DFT results

With B3LYP-D4/C-PCM, we obtain for HF-mediated Si–N bond cleavage in the Si(NH$_{2}$)(OH)$_{2}$-NHSiH$_{3}$ cluster model of SiN_x in water (3 additional explicit water molecules, 1 M etchant, associative mechanism) (remark: this method missed its lab check; probably overstates the barrier, as another protonated group would leave first; ωB97M-V's Si-N barriers are far below those from measured etch rates) a Gibbs energy rise at 25 °C (between the two points that set ωB97M-V's barrier) of 54.4 kJ/mol.
Calculations on the aqueous Si(CH$_{3}$)(OH)$_{2}$-NHSiH$_{3}$ + HF + H$_{3}$O⁺ reaction (Si–N cleavage, SiCN cluster model) (1 M pre-complexed etchant, +3 explicit H2O, associative route) with B3LYP-D4/C-PCM (remark: this method missed its lab check; ωB97M-V's Si-N barriers are far below those from measured etch rates) yield a Gibbs energy rise at 25 °C (between the two points that set ωB97M-V's barrier) of 27.9 kJ/mol.